First-principles data

1. ScTa3N6 (No. 206): DFT (r2SCAN) heat of formation -1.46 eV/atom
2. SrNiPd4Zn4 (No. 83): DFT (r2SCAN) bulk modulus B_0 102 GPa
3. Mn2TaWN4 (Pmmn), neutral N vacancy, N-rich: DFT (r2SCAN) E_form 1.88 eV
4. C40 MoSi2: r2SCAN+rVV10 heat of formation -0.47 eV/atom [measured: MoSi2 (I4/mmm): formation enthalpy -131.9 kJ/mol (298 K)]
5. ZrW3O8 (No. 186): DFT (r2SCAN) net magnetic moment μ 0.00 μB/atom
6. MnGa6 (No. 11): DFT (r2SCAN) bulk modulus B_0 60 GPa
7. ZrPo3 (P21/m): r2SCAN+D4 net magnetic moment μ 0.00 μB/atom
8. Y6Fe13Sn (I4/mcm): DFT (r2SCAN) calculated density 6.23 g/cc, formation energy with respect to competing phases -21 meV per atom, E_coh 4.58 eV/atom, DOS at E_F 0.46 per eV per atom